Relaxed structures from a DFT study of the etch step *NH2 + *NH → *N + NH3(g) (NH3 forming from NH2 and a neighbouring NH; once the site has reacted with 3 HBr) on bare β-Si3N4(0001)

They can include metastable forms, forms that only their symmetry keeps from distorting, and reference structures, such as a clean host or a free molecule. Many lattices were held, and may come from another functional. Learned potentials proposed many of the starting structures, and made any amorphous part.

A slab (3 Br, 21 H, 60 N and 45 Si atoms), relaxed in r2SCAN+rVV10 with the first 60 atoms held:
129
Lattice="13.1581 0 0 -6.5791 11.3953 0 0 0 22.5" pbc="T T F"
H 10.907 0.976 6
H 6.859 1.361 6
H 1.971 1.461 6
H 4.328 4.775 6
H 0.28 5.159 6
H 8.55 5.26 6
H -2.251 8.573 6
H 6.859 8.958 6
H 1.971 9.058 6
H 4.546 1.866 6.36
H -0.657 2.727 6.36
H 9.269 3.005 6.359
H -2.033 5.664 6.36
H 5.922 6.525 6.36
H 2.689 6.803 6.359
H 4.546 9.463 6.36
H -0.657 10.323 6.36
H -3.89 10.602 6.359
N 8.772 0 7.197
Si 10.487 0.212 7.197
Si 7.731 1.379 7.197
Si 1.52 2.207 7.197
N -0.203 2.392 7.197
N 4.609 2.426 7.197
N 8.752 2.779 7.197
N 2.193 3.798 7.197
Si 3.908 4.011 7.197
Si 1.152 5.177 7.197
Si 8.099 6.006 7.197
N -1.97 6.225 7.197
N 6.376 6.191 7.197
N 2.173 6.577 7.197
N -4.386 7.597 7.197
Si -2.672 7.809 7.197
Si 7.731 8.975 7.197
Si 1.52 9.804 7.197
N -0.203 9.989 7.197
N 4.609 10.023 7.197
N -4.406 10.375 7.197
N 4.386 0 8.649
N 10.985 1.02 8.649
N 1.97 1.372 8.649
N 6.783 1.406 8.649
Si 5.059 1.591 8.649
Si -1.152 2.42 8.649
Si 9.251 3.586 8.649
N -2.193 3.799 8.649
N 4.406 4.818 8.649
N 0.203 5.205 8.649
N 8.549 5.171 8.649
Si -1.52 5.389 8.649
Si 5.427 6.218 8.649
Si 2.672 7.384 8.649
N 4.386 7.597 8.649
N -2.173 8.617 8.649
N 1.97 8.969 8.649
N 6.782 9.003 8.649
Si 5.059 9.188 8.649
Si -1.152 10.017 8.649
Si -3.908 11.183 8.649
Si 10.493 0.19 10.061
Si 7.744 1.405 10.12
Si 1.479 2.221 10.06
N -0.225 2.374 10.097
N 4.629 2.406 10.104
N 8.731 2.813 10.103
N 2.192 3.798 10.12
Si 3.91 3.997 10.068
Si 1.156 5.203 10.073
Si 8.081 6.008 10.071
N -1.926 6.222 10.102
N 6.354 6.164 10.103
N 2.16 6.609 10.097
N -4.374 7.611 10.12
Si -2.644 7.776 10.119
Si 7.738 8.979 10.073
Si 1.526 9.798 10.115
N -0.229 9.994 10.122
N 4.635 10.01 10.099
N -4.406 10.411 10.111
N 2.189 11.387 10.117
N 10.938 1.053 11.488
N 1.982 1.436 11.538
N 10.957 3.8 11.545
N 4.322 4.837 11.524
N 0.204 5.114 11.516
N 8.616 5.234 11.513
N 6.8 8.935 11.534
Si -1.172 9.945 11.547
N 6.804 1.342 11.601
Si 5.132 1.71 11.625
Si -1.184 2.432 11.606
Si 9.245 3.595 11.635
Si -1.538 5.379 11.63
Si 5.42 6.206 11.63
Si 2.687 7.367 11.615
N 4.393 7.594 11.58
N -2.198 8.601 11.62
N 1.969 8.974 11.587
Si 5.064 9.182 11.62
Si -4.066 11.199 11.628
N 4.369 0.008 11.828
Si 10.461 0.058 12.754
Si 1.284 2.351 12.802
Si 3.784 3.838 12.782
Si 1.292 5.244 12.795
Si 7.922 6.117 12.775
Si 7.945 8.998 12.789
H 4.307 0.043 12.863
N -0.294 2.364 13.036
N 4.502 2.423 12.989
N 8.729 2.889 13.027
N 6.337 6.14 13.025
N -1.892 6.19 13.022
N 2.252 6.503 12.983
N -0.116 9.978 13.023
N 4.572 10.018 12.987
N -4.472 10.41 13.028
N 8.818 0.073 13.137
Si 7.833 1.544 13.052
Si -2.621 7.631 13.089
Si 1.732 9.827 13.063
N 8.753 7.557 13.211
N 2.121 3.789 13.268
H -0.437 9.197 13.626
H -0.337 10.792 13.636
Br 6.619 1.257 14.939
Br -2.151 8.713 15.013
Br 1.996 8.868 15.005

A slab (3 Br, 21 H, 60 N and 45 Si atoms), relaxed in r2SCAN+rVV10 with the first 60 atoms held:
129
Lattice="13.1581 0 0 -6.5791 11.3953 0 0 0 22.5" pbc="T T F"
H 10.907 0.976 6
H 6.859 1.361 6
H 1.971 1.461 6
H 4.328 4.775 6
H 0.28 5.159 6
H 8.55 5.26 6
H -2.251 8.573 6
H 6.859 8.958 6
H 1.971 9.058 6
H 4.546 1.866 6.36
H -0.657 2.727 6.36
H 9.269 3.005 6.359
H -2.033 5.664 6.36
H 5.922 6.525 6.36
H 2.689 6.803 6.359
H 4.546 9.463 6.36
H -0.657 10.323 6.36
H -3.89 10.602 6.359
N 8.772 0 7.197
Si 10.487 0.212 7.197
Si 7.731 1.379 7.197
Si 1.52 2.207 7.197
N -0.203 2.392 7.197
N 4.609 2.426 7.197
N 8.752 2.779 7.197
N 2.193 3.798 7.197
Si 3.908 4.011 7.197
Si 1.152 5.177 7.197
Si 8.099 6.006 7.197
N -1.97 6.225 7.197
N 6.376 6.191 7.197
N 2.173 6.577 7.197
N -4.386 7.597 7.197
Si -2.672 7.809 7.197
Si 7.731 8.975 7.197
Si 1.52 9.804 7.197
N -0.203 9.989 7.197
N 4.609 10.023 7.197
N -4.406 10.375 7.197
N 4.386 0 8.649
N 10.985 1.02 8.649
N 1.97 1.372 8.649
N 6.783 1.406 8.649
Si 5.059 1.591 8.649
Si -1.152 2.42 8.649
Si 9.251 3.586 8.649
N -2.193 3.799 8.649
N 4.406 4.818 8.649
N 0.203 5.205 8.649
N 8.549 5.171 8.649
Si -1.52 5.389 8.649
Si 5.427 6.218 8.649
Si 2.672 7.384 8.649
N 4.386 7.597 8.649
N -2.173 8.617 8.649
N 1.97 8.969 8.649
N 6.782 9.003 8.649
Si 5.059 9.188 8.649
Si -1.152 10.017 8.649
Si -3.908 11.183 8.649
Si 10.498 0.187 10.065
Si 7.777 1.403 10.074
Si 1.489 2.208 10.069
N -0.222 2.362 10.098
N 4.625 2.415 10.101
N 8.738 2.815 10.11
N 2.189 3.798 10.12
Si 3.906 3.998 10.067
Si 1.158 5.203 10.073
Si 8.08 6.015 10.069
N -1.929 6.218 10.101
N 6.352 6.157 10.104
N 2.158 6.614 10.101
N -4.378 7.61 10.118
Si -2.646 7.777 10.121
Si 7.743 8.995 10.074
Si 1.508 9.78 10.119
N -0.224 10 10.124
N 4.63 10.008 10.103
N -4.415 10.414 10.111
N 2.177 11.382 10.144
N 10.924 1.055 11.494
N 2.013 1.431 11.541
N -2.178 3.794 11.543
N 4.318 4.837 11.526
N 0.208 5.119 11.517
N 8.612 5.227 11.51
N 6.801 8.924 11.535
Si -1.237 9.99 11.526
Si 4.938 1.599 11.63
N 6.784 1.583 11.62
Si -1.165 2.42 11.608
Si 9.282 3.613 11.638
Si -1.529 5.384 11.628
Si 5.417 6.204 11.631
Si 2.682 7.369 11.625
N 4.389 7.593 11.584
N -2.196 8.59 11.619
N 1.953 8.977 11.604
Si 5.073 9.175 11.624
Si -3.962 11.19 11.644
N -2.207 11.382 11.627
H 6.816 2.62 11.654
Si 10.464 0.04 12.748
Si 1.304 2.33 12.802
Si 3.779 3.834 12.781
Si 1.295 5.241 12.798
Si 7.925 6.128 12.772
Si -5.202 9.011 12.784
N -0.277 2.342 13.033
N 4.493 2.42 12.999
N 8.741 2.918 13.032
N 6.34 6.116 13.021
N -1.911 6.175 13.02
N 2.248 6.505 12.992
N -0.158 10.046 13.006
N 4.578 10.009 12.994
N -4.454 10.41 13.029
N 8.81 0.065 13.143
Si -2.618 7.63 13.083
Si 1.667 9.825 13.07
Si 7.91 1.552 13.193
N 8.753 7.559 13.21
N 2.119 3.786 13.272
H -0.526 9.302 13.638
H -0.418 10.878 13.566
Br 6.665 1.332 15.012
Br -2.127 8.684 15.015
Br 1.941 8.88 15.012

A slab (3 Br, 21 H, 60 N and 45 Si atoms), relaxed in r2SCAN+rVV10 with the first 60 atoms held:
129
Lattice="13.1581 0 0 -6.5791 11.3953 0 0 0 22.5" pbc="T T F"
H 10.907 0.976 6
H 6.859 1.361 6
H 1.971 1.461 6
H 4.328 4.775 6
H 0.28 5.159 6
H 8.55 5.26 6
H -2.251 8.573 6
H 6.859 8.958 6
H 1.971 9.058 6
H 4.546 1.866 6.36
H -0.657 2.727 6.36
H 9.269 3.005 6.359
H -2.033 5.664 6.36
H 5.922 6.525 6.36
H 2.689 6.803 6.359
H 4.546 9.463 6.36
H -0.657 10.323 6.36
H -3.89 10.602 6.359
N 8.772 0 7.197
Si 10.487 0.212 7.197
Si 7.731 1.379 7.197
Si 1.52 2.207 7.197
N -0.203 2.392 7.197
N 4.609 2.426 7.197
N 8.752 2.779 7.197
N 2.193 3.798 7.197
Si 3.908 4.011 7.197
Si 1.152 5.177 7.197
Si 8.099 6.006 7.197
N -1.97 6.225 7.197
N 6.376 6.191 7.197
N 2.173 6.577 7.197
N -4.386 7.597 7.197
Si -2.672 7.809 7.197
Si 7.731 8.975 7.197
Si 1.52 9.804 7.197
N -0.203 9.989 7.197
N 4.609 10.023 7.197
N -4.406 10.375 7.197
N 4.386 0 8.649
N 10.985 1.02 8.649
N 1.97 1.372 8.649
N 6.783 1.406 8.649
Si 5.059 1.591 8.649
Si -1.152 2.42 8.649
Si 9.251 3.586 8.649
N -2.193 3.799 8.649
N 4.406 4.818 8.649
N 0.203 5.205 8.649
N 8.549 5.171 8.649
Si -1.52 5.389 8.649
Si 5.427 6.218 8.649
Si 2.672 7.384 8.649
N 4.386 7.597 8.649
N -2.173 8.617 8.649
N 1.97 8.969 8.649
N 6.782 9.003 8.649
Si 5.059 9.188 8.649
Si -1.152 10.017 8.649
Si -3.908 11.183 8.649
Si 10.533 0.202 10.125
Si 7.762 1.387 10.062
Si 1.504 2.204 10.07
N -0.211 2.375 10.089
N 4.653 2.41 10.114
N 8.744 2.809 10.112
N 2.2 3.789 10.124
Si 3.924 3.983 10.07
Si 1.156 5.178 10.066
Si 8.082 6.041 10.059
N -1.935 6.231 10.1
N 6.357 6.17 10.1
N 2.175 6.566 10.071
N -4.4 7.644 10.148
Si -2.647 7.805 10.132
Si 7.713 9.032 10.099
Si 1.514 9.777 10.113
N -0.207 9.985 10.096
N 4.633 10.012 10.091
N -4.414 10.427 10.123
N 2.22 11.387 10.215
N 6.815 1.308 11.529
N 2.07 1.434 11.53
N 4.357 4.806 11.532
N 0.222 5.127 11.524
N 8.607 5.265 11.509
N 1.987 8.902 11.514
N 11.034 1.042 11.591
Si 5.085 1.595 11.634
Si -1.129 2.488 11.599
Si 9.261 3.667 11.604
N -2.194 3.823 11.551
Si -1.523 5.419 11.638
Si 5.437 6.178 11.628
Si 2.671 7.3 11.581
N 4.382 7.543 11.576
N -2.186 8.631 11.609
N 6.722 9.016 11.592
Si 4.959 9.141 11.577
Si -1.151 10.008 11.556
Si -3.896 11.196 11.648
N -2.156 11.392 11.655
Si 7.94 1.593 12.73
Si 1.404 2.353 12.783
Si 3.923 3.782 12.806
Si 1.358 5.192 12.782
Si 7.934 6.186 12.764
Si -5.215 9.06 12.796
N 4.054 9.99 12.8
N 0.026 9.919 12.928
N -0.166 2.539 12.969
N 8.744 2.93 13.027
N 6.351 6.141 13.027
N -1.937 6.216 13.016
N 2.244 6.505 12.99
Si 2.23 9.772 12.976
N -4.459 10.454 13.031
Si 10.661 0.259 13.051
N 4.717 2.408 13.056
Si -2.603 7.696 13.077
N 8.753 7.614 13.205
N 2.256 3.772 13.272
H -0.076 8.969 13.3
N 8.794 0.193 13.393
H -0.348 10.478 13.698
H 8.73 0.213 14.419
Br 11.396 0.905 15.001
Br -2.118 8.769 14.987
Br 2.05 8.934 15.036

A slab (3 Br, 21 H, 60 N and 45 Si atoms), relaxed in r2SCAN+rVV10 with the first 60 atoms held:
129
Lattice="13.1581 0 0 -6.5791 11.3953 0 0 0 22.5" pbc="T T F"
H 10.907 0.976 6
H 6.859 1.361 6
H 1.971 1.461 6
H 4.328 4.775 6
H 0.28 5.159 6
H 8.55 5.26 6
H -2.251 8.573 6
H 6.859 8.958 6
H 1.971 9.058 6
H 4.546 1.866 6.36
H -0.657 2.727 6.36
H 9.269 3.005 6.359
H -2.033 5.664 6.36
H 5.922 6.525 6.36
H 2.689 6.803 6.359
H 4.546 9.463 6.36
H -0.657 10.323 6.36
H -3.89 10.602 6.359
N 8.772 0 7.197
Si 10.487 0.212 7.197
Si 7.731 1.379 7.197
Si 1.52 2.207 7.197
N -0.203 2.392 7.197
N 4.609 2.426 7.197
N 8.752 2.779 7.197
N 2.193 3.798 7.197
Si 3.908 4.011 7.197
Si 1.152 5.177 7.197
Si 8.099 6.006 7.197
N -1.97 6.225 7.197
N 6.376 6.191 7.197
N 2.173 6.577 7.197
N -4.386 7.597 7.197
Si -2.672 7.809 7.197
Si 7.731 8.975 7.197
Si 1.52 9.804 7.197
N -0.203 9.989 7.197
N 4.609 10.023 7.197
N -4.406 10.375 7.197
N 4.386 0 8.649
N 10.985 1.02 8.649
N 1.97 1.372 8.649
N 6.783 1.406 8.649
Si 5.059 1.591 8.649
Si -1.152 2.42 8.649
Si 9.251 3.586 8.649
N -2.193 3.799 8.649
N 4.406 4.818 8.649
N 0.203 5.205 8.649
N 8.549 5.171 8.649
Si -1.52 5.389 8.649
Si 5.427 6.218 8.649
Si 2.672 7.384 8.649
N 4.386 7.597 8.649
N -2.173 8.617 8.649
N 1.97 8.969 8.649
N 6.782 9.003 8.649
Si 5.059 9.188 8.649
Si -1.152 10.017 8.649
Si -3.908 11.183 8.649
Si 10.536 0.208 10.121
Si 7.758 1.381 10.068
Si 1.497 2.216 10.065
N -0.21 2.393 10.08
N 4.665 2.416 10.113
N 8.735 2.807 10.105
N 2.203 3.798 10.12
Si 3.928 3.983 10.07
Si 1.156 5.187 10.068
Si 8.071 6.018 10.066
N -1.931 6.227 10.1
N 6.347 6.168 10.107
N 2.154 6.597 10.084
N 8.758 7.619 10.127
Si -2.662 7.78 10.117
Si 7.731 9.013 10.081
Si 1.532 9.791 10.141
N -0.214 9.957 10.123
N 4.643 10.012 10.098
N -4.419 10.421 10.115
N 2.225 11.389 10.15
N 2.027 1.438 11.53
N -2.204 3.821 11.536
N 4.345 4.81 11.534
N 0.22 5.128 11.52
N 8.589 5.24 11.521
Si -1.283 10.007 11.482
N 4.373 0.021 11.606
N 11.056 1.041 11.572
N 6.825 1.265 11.553
Si 5.106 1.601 11.631
Si -1.135 2.49 11.588
Si 9.25 3.63 11.614
Si -1.524 5.402 11.632
Si 5.416 6.184 11.632
Si 2.659 7.321 11.596
N 4.375 7.569 11.581
N -2.239 8.607 11.609
N 1.999 8.966 11.617
N 6.769 8.98 11.564
Si 5.038 9.146 11.566
Si -3.939 11.213 11.636
Si 8.041 1.457 12.735
Si 1.383 2.362 12.789
Si 3.91 3.778 12.805
Si 1.348 5.186 12.783
Si 7.903 6.158 12.768
Si -5.201 9.042 12.79
N 4.317 10.006 12.876
N 4.683 2.394 13.045
N -0.183 2.573 12.966
N 8.757 2.857 13.011
N 6.322 6.142 13.036
N -1.918 6.202 13.016
N 2.24 6.495 12.984
Si 2.614 9.755 13.029
N -4.445 10.437 13.027
Si 10.648 0.318 13.068
Si -2.637 7.648 13.08
N -0.366 9.959 13.052
N 8.864 0.062 13.19
N 8.734 7.582 13.202
H 0.094 9.06 13.233
H 0.337 10.689 13.161
N 2.246 3.773 13.278
H -1.05 10.063 13.822
Br 11.331 1.01 15.013
Br 2.042 8.88 14.974
Br -2.23 8.641 15.083

A slab (3 Br, 18 H, 59 N and 45 Si atoms), relaxed in r2SCAN+rVV10 with the first 60 atoms held:
125
Lattice="13.1581 0 0 -6.5791 11.3953 0 0 0 22.5" pbc="T T F"
H 10.907 0.976 6
H 6.859 1.361 6
H 1.971 1.461 6
H 4.328 4.775 6
H 0.28 5.159 6
H 8.55 5.26 6
H -2.251 8.573 6
H 6.859 8.958 6
H 1.971 9.058 6
H 4.546 1.866 6.36
H -0.657 2.727 6.36
H 9.269 3.005 6.359
H -2.033 5.664 6.36
H 5.922 6.525 6.36
H 2.689 6.803 6.359
H 4.546 9.463 6.36
H -0.657 10.323 6.36
H -3.89 10.602 6.359
N 8.772 0 7.197
Si 10.487 0.212 7.197
Si 7.731 1.379 7.197
Si 1.52 2.207 7.197
N -0.203 2.392 7.197
N 4.609 2.426 7.197
N 8.752 2.779 7.197
N 2.193 3.798 7.197
Si 3.908 4.011 7.197
Si 1.152 5.177 7.197
Si 8.099 6.006 7.197
N -1.97 6.225 7.197
N 6.376 6.191 7.197
N 2.173 6.577 7.197
N -4.386 7.597 7.197
Si -2.672 7.809 7.197
Si 7.731 8.975 7.197
Si 1.52 9.804 7.197
N -0.203 9.989 7.197
N 4.609 10.023 7.197
N -4.406 10.375 7.197
N 4.386 0 8.649
N 10.985 1.02 8.649
N 1.97 1.372 8.649
N 6.783 1.406 8.649
Si 5.059 1.591 8.649
Si -1.152 2.42 8.649
Si 9.251 3.586 8.649
N -2.193 3.799 8.649
N 4.406 4.818 8.649
N 0.203 5.205 8.649
N 8.549 5.171 8.649
Si -1.52 5.389 8.649
Si 5.427 6.218 8.649
Si 2.672 7.384 8.649
N 4.386 7.597 8.649
N -2.173 8.617 8.649
N 1.97 8.969 8.649
N 6.782 9.003 8.649
Si 5.059 9.188 8.649
Si -1.152 10.017 8.649
Si -3.908 11.183 8.649
Si -2.701 7.75 10.039
Si 10.536 0.208 10.126
Si 7.76 1.379 10.074
Si 1.498 2.226 10.064
N -0.212 2.4 10.084
N 4.664 2.416 10.114
N 8.731 2.813 10.108
N 2.212 3.807 10.133
Si 3.942 3.99 10.082
Si 1.16 5.194 10.07
Si 8.058 6.003 10.07
N -1.942 6.217 10.094
N 6.343 6.16 10.107
N 2.161 6.599 10.086
N 8.729 7.606 10.111
Si 7.721 9.018 10.086
N 4.652 10.014 10.1
N -4.426 10.424 10.116
Si 1.534 9.787 10.157
N -0.213 9.955 10.151
N 2.227 11.386 10.151
N 6.815 1.247 11.544
N 2.029 1.444 11.525
N 0.22 5.137 11.524
N 8.616 5.257 11.532
N -2.303 8.621 11.452
Si -1.324 9.993 11.484
N 4.372 0.02 11.588
N 11.046 1.045 11.578
Si 5.112 1.597 11.631
Si -1.139 2.488 11.598
Si 9.24 3.621 11.629
N -2.208 3.828 11.57
N 4.387 4.809 11.556
Si -1.521 5.408 11.637
Si 5.442 6.206 11.643
Si 2.664 7.327 11.602
N 4.384 7.574 11.58
N 1.98 8.955 11.629
N 6.781 9.001 11.585
Si 5.032 9.157 11.582
Si -3.945 11.226 11.633
Si 7.997 1.42 12.762
Si 1.387 2.357 12.795
Si 3.914 3.77 12.809
Si 1.361 5.18 12.782
Si 7.996 6.221 12.781
Si -5.182 9.078 12.808
Si -2.557 7.723 12.905
N 4.28 10.006 12.869
N 4.678 2.381 13.045
N -0.177 2.577 12.969
N 8.716 2.832 13.001
N -1.916 6.251 13.011
N 6.408 6.263 13.017
N 2.278 6.469 12.981
N -4.426 10.471 13.045
Si 10.613 0.309 13.069
Si 2.555 9.749 13.06
N 8.844 0.053 13.215
N 2.252 3.765 13.279
N -4.31 7.661 13.263
Br -1.069 9.437 13.882
Br 11.327 1.016 15.004
Br 2.174 8.842 15.022

A slab (3 Br, 18 H, 59 N and 45 Si atoms), relaxed in r2SCAN+rVV10 with the first 60 atoms held:
125
Lattice="13.1581 0 0 -6.5791 11.3953 0 0 0 22.5" pbc="T T F"
H 10.907 0.976 6
H 6.859 1.361 6
H 1.971 1.461 6
H 4.328 4.775 6
H 0.28 5.159 6
H 8.55 5.26 6
H -2.251 8.573 6
H 6.859 8.958 6
H 1.971 9.058 6
H 4.546 1.866 6.36
H -0.657 2.727 6.36
H 9.269 3.005 6.359
H -2.033 5.664 6.36
H 5.922 6.525 6.36
H 2.689 6.803 6.359
H 4.546 9.463 6.36
H -0.657 10.323 6.36
H -3.89 10.602 6.359
N 8.772 0 7.197
Si 10.487 0.212 7.197
Si 7.731 1.379 7.197
Si 1.52 2.207 7.197
N -0.203 2.392 7.197
N 4.609 2.426 7.197
N 8.752 2.779 7.197
N 2.193 3.798 7.197
Si 3.908 4.011 7.197
Si 1.152 5.177 7.197
Si 8.099 6.006 7.197
N -1.97 6.225 7.197
N 6.376 6.191 7.197
N 2.173 6.577 7.197
N -4.386 7.597 7.197
Si -2.672 7.809 7.197
Si 7.731 8.975 7.197
Si 1.52 9.804 7.197
N -0.203 9.989 7.197
N 4.609 10.023 7.197
N -4.406 10.375 7.197
N 4.386 0 8.649
N 10.985 1.02 8.649
N 1.97 1.372 8.649
N 6.783 1.406 8.649
Si 5.059 1.591 8.649
Si -1.152 2.42 8.649
Si 9.251 3.586 8.649
N -2.193 3.799 8.649
N 4.406 4.818 8.649
N 0.203 5.205 8.649
N 8.549 5.171 8.649
Si -1.52 5.389 8.649
Si 5.427 6.218 8.649
Si 2.672 7.384 8.649
N 4.386 7.597 8.649
N -2.173 8.617 8.649
N 1.97 8.969 8.649
N 6.782 9.003 8.649
Si 5.059 9.188 8.649
Si -1.152 10.017 8.649
Si -3.908 11.183 8.649
Si 10.536 0.208 10.126
Si 7.759 1.385 10.073
Si 1.496 2.224 10.065
N -0.213 2.392 10.086
N 4.655 2.406 10.118
N 8.731 2.813 10.106
N 2.206 3.804 10.127
Si 3.933 3.988 10.079
Si 1.153 5.193 10.074
Si 8.07 6.012 10.072
N -1.934 6.215 10.098
N 6.35 6.17 10.102
N 2.154 6.598 10.083
N 8.754 7.62 10.134
Si -2.67 7.753 10.083
Si 7.722 9.017 10.093
Si 1.548 9.791 10.148
N -0.207 9.983 10.117
N 4.641 10.011 10.098
N -4.412 10.423 10.126
N 2.224 11.39 10.147
Si -1.37 10.021 11.355
N 6.813 1.255 11.542
N 2.039 1.45 11.529
N 4.376 4.81 11.542
N 0.214 5.135 11.527
N 8.608 5.253 11.527
N -2.227 8.611 11.537
N 11.048 1.032 11.582
Si 5.119 1.62 11.646
Si -1.143 2.48 11.6
Si 9.237 3.624 11.629
N 10.947 3.818 11.562
Si -1.533 5.402 11.648
Si 5.434 6.203 11.635
Si 2.653 7.325 11.599
N 4.371 7.568 11.57
N 1.954 8.953 11.617
N 6.762 8.992 11.578
Si 5.015 9.151 11.583
N 4.374 0.021 11.657
Si -3.975 11.223 11.66
Si 7.993 1.432 12.765
Si 1.386 2.363 12.799
Si 3.908 3.789 12.811
Si 1.347 5.19 12.791
Si 7.97 6.206 12.778
Si -5.209 9.058 12.815
N 4.245 9.985 12.875
N -0.179 2.569 12.969
N 8.706 2.846 13.003
N -1.936 6.237 13.008
N 6.381 6.226 13.016
N 2.276 6.473 12.982
N -4.494 10.475 13.047
Si 10.604 0.294 13.07
N 4.682 2.405 13.052
Si -2.557 7.73 13.056
Si 2.51 9.753 13.054
N 8.835 0.062 13.201
N -4.353 7.639 13.246
N 2.246 3.774 13.28
Br -1.7 9.151 14.54
Br 11.32 1 15
Br 1.941 8.874 14.969
